InAlSbAs (P3m1) by r2SCAN+D3(BJ)-ATM => heat of formation -0.32 eV atom⁻¹
HfZrSe$_{4}$ (C2/m) by WC (remark: doubtful: it includes the strain energy of another functional's geometry) => heat of formation -1.34 eV atom⁻¹
Hf$_{3}$TiN$_{2}$ (Amm2) by revPBE (remark: doubtful: it includes the strain energy of another functional's geometry) => heat of formation -1.23 eV atom⁻¹
TaWCN (Cm) by PBE (remark: doubtful: it includes the strain energy of another functional's geometry) => heat of formation -0.58 eV atom⁻¹
In4Ga2Al3Sb3As6 (Cm) by r²SCAN (remark: doubtful: it includes the strain energy of another functional's geometry) => heat of formation -0.35 eV atom⁻¹
thorium oxide selenide (ThOSe) (P4/nmm) by PBEsol => heat of formation -2.98 eV atom⁻¹
In$_{2}$GaAl$_{2}$P$_{5}$ (Cm) by PET-OMat-S (machine-learned potential) => heat of formation -0.42 eV atom⁻¹
BeFeCo$_{2}$ (Fm$\bar{3}$m) by rev-vdW-DF2 => heat of formation -0.17 eV atom⁻¹
Cs$_{3}$Bi$_{2}$AsF$_{18}$ (P$\bar{3}$) by r²SCAN => heat of formation -2.49 eV atom⁻¹
Re2RuPtSi2 (Pmn21, No. 31) by PBEsol => heat of formation -0.28 eV atom⁻¹
WAu$_{3}$ (Fm$\bar{3}$m) by PBEsol => heat of formation 0.52 eV atom⁻¹
CdHgTe2 (P3m1) by PBE+rVV10L (remark: doubtful: it includes the strain energy of another functional's geometry) => heat of formation -0.24 eV atom⁻¹
LiNbO3-type zinc metagermanate by WC => heat of formation -1.58 eV atom⁻¹
Te$_{3}$CrO$_{12}$ (Pmm2) by PBE (remark: doubtful) => heat of formation -0.81 eV atom⁻¹
Sn3PtSe8 (C2/m), sheet, 1 layer by LAK (remark: doubtful: it includes the strain energy of another functional's geometry) => heat of formation -0.34 eV atom⁻¹
W2TeMoO12 (Pmmm) by PBE (remark: doubtful: it includes the strain energy of another functional's geometry) => heat of formation -1.67 eV atom⁻¹
Ir3Te2Se4 (Cm) by AM05 (remark: doubtful: it includes the strain energy of another functional's geometry) => heat of formation -0.28 eV atom⁻¹
HfZrGe$_{2}$O$_{8}$ (P422) by LDA (remark: doubtful: it includes the strain energy of another functional's geometry) => heat of formation -2.91 eV atom⁻¹
In$_{2}$SeS (Cm) by MACE-MPA-0 (machine-learned potential) (remark: doubtful: it includes the strain energy of another functional's geometry) => heat of formation -0.51 eV atom⁻¹
PtInGa (F$\bar{4}$3m) by PBEsol => heat of formation -0.48 eV atom⁻¹
Ta$_{3}$Pb (Pm$\bar{3}$n) by PET-OMat-S (machine-learned potential) => heat of formation 0.29 eV atom⁻¹
alpha-PbO2-type SnO2 (Pbcn) by PBEsol => heat of formation -1.76 eV atom⁻¹; vs lab value: SnO2 (tetragonal, P42/mnm): formation enthalpy -581 kJ/mol (293 K)
vanadium(IV) selenide (VSe$_{2}$) (P$\bar{3}$m1) by PET-OMat-S (machine-learned potential) (remark: not the ground state; doubtful: it includes the strain energy of another functional's geometry) => heat of formation -0.67 eV atom⁻¹
Cu$_{4}$ZnHgSi$_{2}$Se$_{8}$ (C2) by PBEsol (remark: doubtful: it includes the strain energy of another functional's geometry) => heat of formation -0.30 eV atom⁻¹
ScAlN$_{2}$ (Cm) by PET-OMat-S (machine-learned potential) => heat of formation -1.56 eV atom⁻¹
rhombohedral antimony(III) selenide by r2SCAN+D3(BJ) => heat of formation -0.28 eV atom⁻¹; vs lab value: Sb2Se3 (Pnma): formation enthalpy -30.5 kcal/mol (298 K, high-temperature calorimetry)
Hf$_{2}$S$_{3}$Se (Cm) by r2SCAN+rVV10 (remark: doubtful: it includes the strain energy of another functional's geometry) => heat of formation -1.80 eV atom⁻¹
Sc$_{3}$Cu$_{2}$AuSi$_{3}$ (Amm2) by PBE => heat of formation -0.70 eV atom⁻¹
ScGa2 (Fd-3m) by PBEsol => heat of formation -0.57 eV atom⁻¹
TiSiN$_{2}$O (Cc) by PBEsol => heat of formation -1.76 eV atom⁻¹
GaS (Pnnm) by PBEsol => heat of formation -0.60 eV atom⁻¹; vs lab value: GaS (P63/mmc): formation enthalpy -46.4 kcal/mol, or -1.01 eV/atom (298 K, combustion calorimetry)
titanium diantimonide (TiSb$_{2}$) (I4/mcm) by LDA (remark: doubtful: it includes the strain energy of another functional's geometry) => heat of formation -0.45 eV atom⁻¹